DFT results

Q: What does DFT (r2SCAN) give for AuPt2Th2 [P4/mbm, no. 127]?
A: The enthalpy of formation is -1.2 eV per atom.